{"formula": "wurtzite gallium(III) arsenide", "xc": "r2SCAN", "elastic Debye temperature [K]": 346.7, "measured": "GaAs (F-43m): Debye temperature = 345 K"}
{"formula": "AcKSe2", "sg": "R-3m", "case": "-2% biaxial strain in the (0001) plane", "xc": "PET-MAD-S 1.6 (machine-learned potential)", "energy relative to the unstrained cell [meV/atom]": 6.620, "mean in-plane stress, positive in tension [GPa]": -1.592}
{"formula": "ZnGa2Te2Se2", "sg": "C2", "xc": "PBEsol", "formation energy [eV/atom]": -0.46}
{"formula": "ordered Cd0.25Hg0.25Zn0.5S", "sg": "I-4", "xc": "PBEsol", "lowest optical phonon at the zone centre (negative if imaginary) [cm⁻¹]": 47.93}
{"formula": "BaB2GeO6", "sg": "R-3", "case": "+0.75% uniaxial strain along [0001]", "xc": "r2SCAN", "volume [Å³/atom]": 11.8}
{"formula": "β-NaFeO2-type magnesium silicon nitride", "case": "-2.4% uniaxial strain along [100]", "xc": "r2SCAN+D3(BJ)", "mean electronic relative permittivity": 4.078, "long-wavelength refractive index (mean over directions)": 2.019}
{"formula": "Ta2Mo3", "sg": "R-3m", "case": "on the lattice of V2Mo3", "xc": "MS1", "density of states within about 0.2 eV of the Fermi level [states/eV per atom]": 0.467}
{"formula": "BaCdCu", "sg": "P-6m2", "xc": "r2SCAN", "resistivity times mean free path, ρλ (in the basal plane) [10⁻¹⁶ Ω m²]": 14.03, "resistivity times mean free path, ρλ (along c) [10⁻¹⁶ Ω m²]": 18.54}
{"formula": "Ti3AuAl2", "sg": "P4/mmm", "xc": "HSE12", "calculated band gap [eV]": 0.00}
{"formula": "Ga2Al5P4Bi3", "sg": "R3m", "xc": "r2SCAN", "formation energy [eV/atom]": -0.27}
{"formula": "TaIrAl", "sg": "Imma", "xc": "PBEsol", "lowest optical phonon at the zone centre (negative if imaginary) [cm⁻¹]": 15.45}
{"formula": "MgYAu2Hg2", "sg": "P-3m1", "xc": "PET-OMAD-S (machine-learned potential)", "lowest optical phonon at the zone centre (negative if imaginary) [cm⁻¹]": 37.54}
{"formula": "BaMg2P2O8", "sg": "P-3", "xc": "PBEsol", "volume [Å³/atom]": 15.3}
{"formula": "Ba2V2Se2OF2", "sg": "I4/mmm", "xc": "LDA", "remark": "not the ground state; doubtful: it relaxed to a cell whose proportions differ from the given one's by over 8%", "formation energy [eV/atom]": -2.44}
{"formula": "ordered Cs0.5Rb0.5CaAs", "sg": "P4mm", "xc": "PBEsol", "volume [Å³/atom]": 35.0}
{"formula": "ordered AlP0.8As0.2", "sg": "I-4m2", "xc": "PBEsol", "volume [Å³/atom]": 20.9}
{"formula": "MgTiIrIn", "sg": "F-43m", "xc": "PBEsol", "formation energy [eV/atom]": -0.41}
{"formula": "LaFeMnSi2", "sg": "I-4m2", "xc": "PBEsol+SOC", "density of states within about 0.2 eV of the Fermi level [states/eV per atom]": 0.589, "largest spin moment on one atom [μB]": 2.719, "largest orbital moment on one atom, in size [μB]": 0.032}
{"formula": "ordered Zr0.5Ti0.5", "sg": "P4/mmm", "xc": "r2SCAN", "calculated band gap [eV]": 0.00}
{"formula": "ordered Ga0.25Al0.75Sb0.25As0.75", "sg": "R3m", "case": "-3.6% uniaxial strain along [1-100]", "xc": "PET-OMAD-S (machine-learned potential)", "remark": "without LO-TO splitting", "highest zone-center phonon frequency [cm-1]": 363}
{"formula": "Sc4YN5", "sg": "Immm", "xc": "PBEsol", "bulk modulus [GPa]": 201}
{"formula": "HfRhPtMg", "sg": "I-4m2", "xc": "PBEsol", "formation energy [eV/atom]": -0.88}
{"formula": "Zn2PN3", "sg": "Cmc21", "case": "+2% biaxial strain in the (010) plane, other dimensions held", "xc": "r2SCAN+D4", "mean electronic relative permittivity": 5.103, "long-wavelength refractive index (mean over directions)": 2.259}
{"formula": "lanthanum copper oxytelluride", "sg": "P4/nmm", "xc": "r2SCAN+D3(BJ)-ATM", "volume [Å³/atom]": 20.2}